Simulation summary

Compound; Symmetry; Method; Plasma frequency ω_p [eV]; rms Fermi velocity ⟨v_F²⟩^(1/2) [×10⁵ m/s]; Interconnect figure of merit ρλ [×10⁻¹⁶ Ω m²]; Current spin polarization [%]
Ba2BiPtO6; Fm-3m; r²SCAN; 3.26; 3.44; 20.5; -10